cubic indium monoarsenide (F4̄3m), +2.4% (111) biaxial strain / B3PW91 (remark: doubtful: the step to a band edge, which was taken from another method's bands, may not hold here) / computed bandgap energy 0.5 eV [measured: unstrained InAs (zincblende, F-43m): band gap = 0.36 eV (298 K)]
InGaPAs (P3m1) / GGA-PBEsol / formation energy -0.2 eV per atom